DFT results

## ScInO$_{3}$ in No. 155
SevenNet-l3i5 (machine-learned potential) results
elastic constant C44: 65.43 GPa
Poisson's ratio (Hill average): 0.326
longitudinal speed of sound in a polycrystal: 6.752 km/s
transverse speed of sound in a polycrystal: 3.434 km/s
elastic Debye temperature: 492.0 K

## indium metal (In), (001) slab, ~12 Å thick, outermost In replaced by Sc
PBE results
remark: doubtful
density of states within about 0.2 eV of the Fermi level: 1.156 states/eV per atom

## SrMg$_{2}$CO, (11$\bar{2}$0) slab, slab thickness of about 8 Å, indexed in the ordered cell, Sr atoms nearest the surface replaced with Ca
HSE06 results
remark: doubtful: the step to a band edge, which was taken from another method's bands, may not hold here
electron affinity: 3.08 eV

## hcp copper(0001) surface in No. 194, film thickness 10.3 Å
r2SCAN results
surface energy: 1.60 J/m2
experiment: Cu (Fm-3m): mean surface energy 1.67 J/m² (solid-vapour, used for boundary data at 1065 C)

## HfZr3O8 in P-4m2, neutral Hf vacancy, 48-atom cell
rev-vdW-DF2 results
net spin moment of the cell: 4.001 μB
largest spin moment on one atom: 0.536 μB

## TaNbC in No. 156, neutral Ta self-interstitial, pure-element reservoirs, 27-atom supercell
SCAN results
remark: doubtful: it includes the strain energy of another functional's geometry
formation energy: 8.03 eV

## ordered NiGe$_{0.5}$Si$_{0.5}$(010) surface in No. 26, film thickness 16.9 Å
BLYP results
remark: doubtful: it includes the strain energy of another functional's geometry
surface energy: 1.29 J/m2

## Pt$_{2}$Y in No. 227, neutral N interstitial defect, Y-rich environment, 24 atoms per supercell
r2SCAN results
remark: doubtful: it includes the strain energy of another functional's geometry
formation energy: 1.41 eV

## ordered Hf$_{0.5}$Zr$_{0.5}$N in No. 12
PET-OMat-S (machine-learned potential) results
shear modulus (Hill average): 132.1 GPa
Young's modulus (Hill average): 335.9 GPa
Poisson's ratio (Hill average): 0.272

## ilmenite potassium metaantimonate(11$\bar{2}$0) surface, film thickness 8.1 Å
PBEsol results
mean distance to the nearest neighbour: 2.091 Å
distance between the film's outermost nuclei: 8.063 Å
shortest distance between two atoms: 1.860 Å

## InGaSe2 in R3m, Pb substituting for Ga, under +2% of biaxial strain in the (0001) plane (on the ordered crystal's own axes), 14.3% Pb
PBE+D3(BJ) results
lattice constant a: 3.971 Å
lattice constant c: 24.33 Å
mean distance from the doped site to its 4 nearest neighbours: 2.872 Å
change in volume per atom: 1.404 %

## Pt$_{3}$Au$_{2}$Ag(010) surface in No. 38, film thickness 4.2 Å
PET-OMAD-S (machine-learned potential) results
surface energy: 1.75 J/m2

## Al4HfZrC5 in R3m, neutral C interstitial, 33-atom cell
PBEsol results
density of states within about 0.4 eV of the Fermi level: 0.127 states/eV per atom

## cobalt(II,III) sulfide (Co$_{3}$S$_{4}$) in No. 141
RPBE results
density of states within about 0.4 eV of the Fermi level: 0.680 states/eV per atom

## TaCu(11$\bar{2}$0) surface in No. 166, film thickness 7.0 Å
WC results
remark: doubtful: it includes the strain energy of another functional's geometry
surface energy: 2.40 J/m2

## Ge2Si in C2/m, (100) surface, 17.8 Å film, hydrogen-capped
HSE06@PBE results
calculated band gap: 1.34 eV